First-principles data

Formula & System & Method & Remark & Result \\
\hline
hydroxylated monoclinic HfO2(-111), with 2.3 terminal OH and 2.3 bridging OH per nm², then modified (OH replaced by Br: 0.8 per nm²) & recoil ejection of Br from the surface, kick along the outward normal to the Br atom, which has 3 Br-Hf bonds to the surface and is outermost, 1.31 nm² cell at 0 K & r²SCAN & not checked against measurements & unrelaxed removal energy of neutral Br (all atoms fixed) 5.07 eV \\
Si(110), with one H on each top Si atom, then modified (added HCl: 0.8 per nm²) & recoil ejection of H from the surface, kick along the outward normal to the H atom, which has 1 H-Si bond to the surface and is outermost, 1.25 nm² cell at 0 K & r²SCAN & this method missed its lab check on differences between elements' cohesive energies & unrelaxed removal energy of neutral H (all atoms fixed) 3.64 eV \\